First-principles data

- MnS2 (space group P21/m): r2SCAN+rVV10 electron effective mass along b 0.62 m₀, electron effective mass m* parallel to the reciprocal axis a* 0.94 m₀, c-axis electron effective mass 1.6 m₀
- Eu<sub>5</sub>Cd<sub>2</sub>Sb<sub>5</sub>F (space group No. 63): r2SCAN+rVV10 interband ε<sub>2</sub> at 3 eV 15, interband ε<sub>2</sub> at 5 eV 7.1